Calculated properties

According to r2SCAN+rVV10 shifted to the HSE06 gap, C15H9NO3 in P21 has a refractive index n (λ → ∞) of 1.93, an electronic dielectric constant of 3.74, a real part of the complex refractive index at 589 nm of 2.07, a Δn(λ → ∞) of 0.617, a birefringence Δn at 589 nm of 0.768 and a threshold energy for direct absorption of 1 per micrometer of 2.72 eV.
According to r2SCAN shifted to the HSE06 gap, LaPbO2Cl in P2_1/m, No. 11 has a refractive index n (λ → ∞) of 1.99, an electronic dielectric constant of 3.96, a real part of the complex refractive index at 589 nm of 2.04, a Δn(λ → ∞) of 0.067, a birefringence Δn at 589 nm of 0.072 and a constringence of 26.
According to r2SCAN+U shifted to the HSE06 gap, SnCeLiBr6 in P-31c, No. 163 has a refractive index n (λ → ∞) of 1.94, an electronic dielectric constant of 3.75, a real part of the complex refractive index at 589 nm of 1.99, a Δn(λ → ∞) of 0.014, a birefringence Δn at 589 nm of 0.013 and a constringence of 23.
According to r2SCAN+rVV10 shifted to the HSE06 gap, MgRbAsCl6 in P312, No. 149 has a refractive index n (λ → ∞) of 1.85, an electronic dielectric constant of 3.43, a real part of the complex refractive index at 589 nm of 1.92, a Δn(λ → ∞) of 0.025, a birefringence Δn at 589 nm of 0.031 and a constringence of 19.
At the r2SCAN shifted to the HSE06 gap level, Ta2Li2O3F6 in P3_121, No. 152 shows a refractive index n (λ → ∞) of 1.62, an electronic dielectric constant of 2.64, a real part of the complex refractive index at 589 nm of 1.65, a Δn(λ → ∞) of 0.064, a birefringence Δn at 589 nm of 0.076 and a constringence of 33.
According to r2SCAN+rVV10 shifted to the HSE06 gap, Rb2LaCeTe4 in P2/m has a refractive index n (λ → ∞) of 2.28, an electronic dielectric constant of 5.18, a real part of the complex refractive index at 589 nm of 2.42, a Δn(λ → ∞) of 0.125, a birefringence Δn at 589 nm of 0.174 and a threshold energy for direct absorption of 1 per micrometer of 3.25 eV.
At the r2SCAN+U shifted to the HSE06 gap level, CrMn2O4 in C2/c, No. 15 shows a refractive index n (λ → ∞) of 2.15, an electronic dielectric constant of 4.62, a real part of the complex refractive index at 589 nm of 2.25, a Δn(λ → ∞) of 0.162, a birefringence Δn at 589 nm of 0.182 and a threshold energy for direct absorption of 1 per micrometer of 2.72 eV.
At the r2SCAN shifted to the HSE06 gap level, CoCu2Sr2O2S2 in I4/mmm, No. 139 shows a refractive index n (λ → ∞) of 2.39, an electronic dielectric constant of 5.72, a real part of the complex refractive index at 589 nm of 2.53, a Δn(λ → ∞) of 0.009, a birefringence Δn at 589 nm of 0.009 and a threshold energy for direct absorption of 1 per micrometer of 2.72 eV.
At the r2SCAN+rVV10 shifted to the HSE06 gap level, Mg(BF4)2 (magnesium tetrafluoroborate) in C2/m, No. 12 shows a refractive index n (λ → ∞) of 1.34, an electronic dielectric constant of 1.80, a real part of the complex refractive index at 589 nm of 1.35, a Δn(λ → ∞) of 0.005, a birefringence Δn at 589 nm of 0.005 and a constringence of 170.
At the r2SCAN+U shifted to the HSE06 gap level, Fe8MnZn3O16 in P-4m2, No. 115 shows a refractive index n (λ → ∞) of 2.21, an electronic dielectric constant of 4.89, a real part of the complex refractive index at 589 nm of 2.36, a Δn(λ → ∞) of 0.012, a birefringence Δn at 589 nm of 0.020 and a threshold energy for direct absorption of 1 per micrometer of 2.69 eV.
At the r2SCAN+U+rVV10 shifted to the HSE06 gap level, In2MnLiCl5 in Cmc2_1, No. 36 shows a refractive index n (λ → ∞) of 2.07, an electronic dielectric constant of 4.30, a real part of the complex refractive index at 589 nm of 2.21, a Δn(λ → ∞) of 0.089, a birefringence Δn at 589 nm of 0.204 and a threshold energy for direct absorption of 1 per micrometer of 2.59 eV.
At the r2SCAN shifted to the HSE06 gap level, AlO(OH) (aluminum oxyhydroxide) in Pmn2_1, No. 31 shows a refractive index n (λ → ∞) of 1.69, an electronic dielectric constant of 2.87, a real part of the complex refractive index at 589 nm of 1.71, a Δn(λ → ∞) of 0.055, a birefringence Δn at 589 nm of 0.056 and a constringence of 96. As measured, AlO(OH) (boehmite, Cmcm) has a refractive index of 1.65 (at 589 nm). As measured, AlO(OH) (diaspore, Pnma) has a size of the birefringence of 0.048 (at 589 nm, gamma minus alpha).
At the r2SCAN+rVV10 shifted to the HSE06 gap level, MgCeK2Te4 in P2/m, No. 10 shows a refractive index n (λ → ∞) of 2.61, an electronic dielectric constant of 6.84, a real part of the complex refractive index at 589 nm of 3.19, a Δn(λ → ∞) of 0.347, a birefringence Δn at 589 nm of 0.640 and a threshold energy for direct absorption of 1 per micrometer of 1.68 eV.
According to r2SCAN+U shifted to the HSE06 gap, V6Sr8O19 in C2, No. 5 has a refractive index n (λ → ∞) of 2.34, an electronic dielectric constant of 5.50, a real part of the complex refractive index at 589 nm of 2.75, a Δn(λ → ∞) of 0.095, a birefringence Δn at 589 nm of 1.292 and a threshold energy for direct absorption of 1 per micrometer of 1.87 eV.
According to r2SCAN shifted to the HSE06 gap, CaRbCs2F5 in Immm, No. 71 has a refractive index n (λ → ∞) of 1.48, an electronic dielectric constant of 2.18, a real part of the complex refractive index at 589 nm of 1.48, a Δn(λ → ∞) of 0.007, a birefringence Δn at 589 nm of 0.008 and a constringence of 82.
According to r2SCAN+rVV10 shifted to the HSE06 gap, Ba2HoPaSb4 in P2/m has a refractive index n (λ → ∞) of 3.99, an electronic dielectric constant of 15.9, a real part of the complex refractive index at 589 nm of 3.15, a Δn(λ → ∞) of 0.291, a birefringence Δn at 589 nm of 0.594 and a threshold energy for direct absorption of 1 per micrometer of 0.51 eV.